First-principles data

We ran PBEsol on K₂TeO₃ (P3̄) ((0001) biaxial strain, ε = -1.5%) and found that its static relative permittivity is 7.0.

When half-Heusler TiCoSb (uniaxial strain ε = +1.2% along [110]) is calculated with PBEsol, the static relative permittivity is 30.8.

We ran PBE+D3(BJ) on WS2 (P63/mmc) (+1.6% biaxial strain in the (0001) plane) and found that its static relative permittivity is 11.8.

When eitelite Na₂MgC₂O₆ (at 2.5 gigapascals) is calculated with PBE, the static relative permittivity is 6.8.

We ran PBE+D3(BJ) on W₂SSe₃ (Pmn2₁) ((001) biaxial strain, ε = -1.5%) (remark: doubtful) and found that its static relative permittivity is 12.9.

We ran r²SCAN+D3(BJ)-ATM on fluorite-type SrCl₂ (Fm3̄m) ((001) biaxial strain, ε = -2%) and found that its static relative permittivity is 6.7. When unstrained SrCl2 (Fm-3m) is measured, the static permittivity is 9.19 (298 K).

When GeSiO4 (Cmmm) (+2% uniaxial strain along [010]) is calculated with PBE, the static relative permittivity is 15.8.

We ran PBE+D3(BJ) on TiAsCl (P3m1) (remark: doubtful) and found that its static relative permittivity is 45.6.

We ran PBEsol on 4H-SiC (-2.4% biaxial strain in (0001), no Poisson relaxation) and found that its static relative permittivity is 10.4. As measured, unstrained SiC (4H, P63mc) has a static permittivity of 9.7 (300 K).

We ran PBEsol on GeSnS₄ (I4̄) and found that its static relative permittivity is 9.6.

When Sc₃InN₄ (Pm3̄m) (-2.4% biaxial strain in (001), no Poisson relaxation) is calculated with PBE (remark: doubtful), the static relative permittivity is 61.3.

We ran PBEsol on Ga₂AlP₃ (P3m1) and found that its static relative permittivity is 12.0.

When SiSe₂ (Ibam) ((100) biaxial strain, ε = -0.75%) is calculated with PBE+D3(BJ), the static relative permittivity is 7.1.

When In₃AlO₆ (R3) is calculated with PBEsol, the static relative permittivity is 12.9.

We ran PBEsol on MgZn₃O₄ (P3m1) (uniaxial strain ε = -1% along [0001]) (remark: doubtful) and found that its static relative permittivity is 8.7.

When AlGaN2 (P3m1) (-1.5% uniaxial strain along [1-100], other dimensions held) is calculated with PBE, the static relative permittivity is 9.5.